DFT results

h-boron nitride (P63/mmc, hexagonal), phosphorus interstitial defect by r2SCAN+rVV10 -> phosphorus Bader net charge at a total defect charge of -3 -1.03 e